Simulation summary

PET-MAD-S 1.6 (machine-learned potential) run on silver zinc phosphide (AgZnP) (F-43m, #216) finished: enthalpy of formation = -0.01 eV atom⁻¹